Calculated properties

We ran DFT (r2SCAN) on TiTa3B2N2 (Pmmn) and found that its incompressibility is 309 GPa.